First-principles data

- formation of the WHCl<sub>2</sub>⁺/H⁻ ion pair in electron collisions with free WH<sub>2</sub>Cl<sub>2</sub> molecules: PBE0-D3(BJ)//ωB97X-D3(BJ) (remark: not checked against measurements) 0 K thermochemical threshold energy 10.35 eV
- the gas-phase dissociative ionization e⁻ + CH3CCl3 → CCl3CH2⁺ (rearranged) + H + 2 e⁻, parent molecule: 1,1,1-trichloroethane: ωB97M-V//ωB97X-D3(BJ) 0 K thermochemical threshold energy 11.93 eV
- the gas-phase ion-pair formation e⁻ + TiCl2(OEt) → TiCl(OEt)⁺ + Cl⁻ + e⁻: CCSD(T)//ωB97X-D3(BJ) (remark: not checked against measurements) 0 K thermochemical threshold energy 8.38 eV
- gas-phase ion-pair formation e⁻ + HfCl3(acac) → HfCl3⁺ + acac⁻ + e⁻, acac: acetylacetonato: r2SCAN-D4//ωB97X-D3(BJ) (remark: not checked against measurements) 0 K thermochemical threshold energy 10.57 eV
- breakup of a free Fe(O<sub>2</sub>CH) molecule into atomic iron and O<sub>2</sub>CH⁻ on electron capture: B2GP-PLYP-D3(BJ)//ωB97X-D3(BJ) (remark: not checked against measurements; a ground state's spin is unsure) 0 K thermochemical threshold energy 0.21 eV
- gas-phase dissociative electron attachment e⁻ + iPrCpH → C5H5⁻ (SMILES [C]1=CC=CC1) + iPr, parent molecule: 1-isopropylcyclopentadiene: CCSD(T)//ωB97X-D3(BJ) (remark: not checked against measurements) 0 K thermochemical threshold energy 3.24 eV
- the gas-phase ion-pair formation e⁻ + ICN → CI⁻ + N⁺ + e⁻, parent molecule: cyanogen iodide: PBE0-D3(BJ)//ωB97X-D3(BJ) (remark: not checked against measurements) 0 K thermochemical threshold energy 21.11 eV
- gas-phase dissociative electron attachment e⁻ + MgCp(SH) → Mg(SH) + Cp⁻: CCSD(T)//ωB97X-D3(BJ) (remark: not checked against measurements) 0 K thermochemical threshold energy 1.86 eV